Computed values

According to HSE06+D3, C7H4Br2O (P21/m) (+1.5% biaxial strain in the (010) plane) has a computed E_gap of 2.88 eV.
According to hybrid DFT (HSE06), ZrHfS2Se2 (P1) has a computed E_gap of 1.34 eV.
According to r2SCAN+D3(BJ), C10H8N2Se2 (P21/c) (on the lattice of C10H8N2S2) has a computed E_gap of 2.51 eV.
According to DFT (r2SCAN), PtNiIr2Ca4N4 (Fmmm) has a computed E_gap of 0.00 eV.
At the DFT (LDA) level, AlPO4 (P6422) (-2% biaxial strain in the (0001) plane) shows a computed E_gap of 5.48 eV. Experiment gives unstrained AlPO4 (phase not stated) an optical gap of 8.1 eV.
At the DFT (r2SCAN) level, wakefieldite (VYO4) (-2% biaxial strain in the (100) plane) shows a computed E_gap of 3.38 eV. Measurements on unstrained VYO4 (I41/amd) find a band gap of 3.8 eV.
At the GW (G0W0 from r2SCAN) level, CoHgC4N4Se4 (I-4) shows a computed E_gap of 3.28 eV.
At the hybrid DFT (HSE06) level, Hg4MgSTe4 (I-4m2) shows a computed E_gap of 0.57 eV.
According to hybrid DFT (HSE06), Sc6Mg2O (Fm-3m) (-3% biaxial strain in the (110) plane) has a computed E_gap of 0.00 eV.
At the HSE12s level, NbBaS3 (Pm-3m) (+0.5% biaxial strain in the (001) plane) shows a computed E_gap of 0.00 eV.
According to GLLB-SC, Sr2Ca2AsBiO (I4mm) (+3% biaxial strain in the (110) plane, other dimensions held) has a computed E_gap of 2.37 eV.
According to SG4, ZrScP2 (R-3m) (+1.2% uniaxial strain along [0001]) has a computed E_gap of 0.00 eV.
According to DFT (PBEsol), Zn5S2SeTe2 (Cm) has a computed E_gap of 0.95 eV.
At the HSE12+SOC level, Pb2Rh3Ba (P6/mmm) shows a computed E_gap of 0.00 eV.
At the DFT (LDA) level, Ga2CdZnSc4 (P4/mmm) shows a computed E_gap of 0.00 eV.
According to optB88-vdW, Ti2PSb (P63/mmc) (+2% uniaxial strain along [11-20]) has a computed E_gap of 0.00 eV.
At the HSEsol level, GdLu5N6 (C2/m) shows a computed E_gap of 0.50 eV.
According to hybrid DFT (HSE06), NiPt4Fe5 (P4/mmm) (-0.75% uniaxial strain along [001]) has a computed E_gap of 0.00 eV.
At the HSE12 level, Bi3As5Te6 (Pm) (-2% biaxial strain in the (001) plane) shows a computed E_gap of 0.00 eV.
At the M06-SX level, InCrTe4 (P2/m) shows a computed E_gap of 0.00 eV.
At the HSEsol level, SnZnBeGeP4 (C2) shows a computed E_gap of 1.65 eV.
At the GW (G0W0 from r2SCAN) level, TiHfO4 (I-4m2) shows a computed E_gap of 4.01 eV. Experimentally, TiHfO4 (orthorhombic, Pbcn) has an optical gap of 3.42 eV (film, annealed, indirect allowed transition, XPS Hf:Ti 0.38:0.62, optical absorption).
At the DFT (PBEsol) level, CdCN2 (R-3m) (+3.6% shear strain between [11-20] and [0001]) shows a computed E_gap of 2.17 eV.
At the HSE12 level, PbSn3Co2 (Fmm2) shows a computed E_gap of 0.00 eV.
According to r2SCAN+rVV10, Co2W (C2/m) has a computed E_gap of 0.00 eV.
According to PBEsol+D3(BJ), SrN6 (P21/m) (+1.5% uniaxial strain along [100]) has a computed E_gap of 3.83 eV.
According to DFT (PBEsol), WNbTa6C4N4 (Fmm2) (-1% uniaxial strain along [010]) has a computed E_gap of 0.00 eV.
At the HSE06@PBE level, orthorhombic PbCsBr3 (Pnma) shows a computed E_gap of 3.66 eV.
According to DFT (PBEsol), Al3In2P5 (R3m) (+1.5% biaxial strain in the (10-10) plane) has a computed E_gap of 0.87 eV.
According to hybrid DFT (HSE06), K6AsBi (P-6m2) (+1% biaxial strain in the (10-10) plane) has a computed E_gap of 0.47 eV.
According to hybrid DFT (HSE06), ZnHg5Se5Te (P3) (+3% biaxial strain in the (0001) plane) has a computed E_gap of 0.19 eV.
According to hybrid DFT (HSE06), Ga2In3As3Sb2 (I-4m2) (-1.6% uniaxial strain along [100]) has a computed E_gap of 0.21 eV.